[DFT-r2SCAN] BaCaPtAl in R3m, La substituting for Ba, 1 in 7: unit-cell parameter a = 4.369 Å, lattice constant c = 24.35 Å, average bond length at the dopant site (6 nearest neighbors) = 3.109 Å, volume change per atom = -0.710 %
[DFT-r2SCAN] rhombohedral Zr₂Rh₃Si in R3̄m, tin substitutional on silicon, 1-in-4 replacement: unit-cell parameter a = 5.347 Å, lattice constant c = 11.86 Å, average bond length at the dopant site (6 nearest neighbors) = 2.644 Å, volume change per atom = 2.734 %
[DFT-r2SCAN] Ge15C in P1: unit-cell parameter a = 3.923 Å, b-axis length = 8.754 Å, lattice constant c = 10.38 Å
[DFT-r2SCAN] triclinic InGaAl₃Sb₅ in P1, thallium substitutional on aluminum (site 3 of 3), 1-in-9 replacement: unit-cell parameter a = 4.434 Å, b-axis length = 6.278 Å, lattice constant c = 11.74 Å, average bond length at the dopant site (4 nearest neighbors) = 2.855 Å, volume change per atom = 1.406 %